First-principles data

crystal  space group  theory  remark  net magnetic moment [μB per atom]
Ag2 Al6 Au2 Cu6 Ni3  I4/mmm, no. 139  r2SCAN meta-GGA  -  0.0
Cd30 Se32 Ti1  P-43m, no. 215  r2SCAN+rVV10  -  0.0
O8 P2 V3  P4_332, no. 212  r2SCAN meta-GGA  -  0.0
post-titanite CaGe2O5  -  HSE06 hybrid DFT  -  0.0
N6 Pd8 Zr9  R32, no. 155  r2SCAN meta-GGA  the magnetic order is undecided  0.0
Cl2 S1 Sc2 Se1  P2/c, no. 13  r2SCAN+D4  -  0.0
Ag3 Gd1 Ir3 Li1 O32 S8  C2, no. 5  r2SCAN meta-GGA  the magnetic order is undecided  0.1
Hf3 Pt4 Sc1 Sn4  P-43m, no. 215  r2SCAN meta-GGA  -  0.0
S1 Sn1  R-3m, no. 166  HSE06+D3  -  0.0
Al1 Bi1 O16 Sn6  Cm, no. 8  r2SCAN meta-GGA  -  0.0
Ba2 Pd3 Th1  Immm, no. 71  r2SCAN meta-GGA  -  0.0
B13 Sc5 Zr2  Pm, no. 6  r2SCAN meta-GGA  -  0.0
Ba4 F2 Nb10 O17 Zr2  I4/mmm, no. 139  r2SCAN meta-GGA  -  0.0
PtTcP8F24  P-43m  r2SCAN meta-GGA  the magnetic order is undecided  0.1
Tc3Si  Fm-3m  r2SCAN meta-GGA  -  0.0
B3 F1 N2 O1  Pnma, no. 62  r2SCAN+D4  -  0.0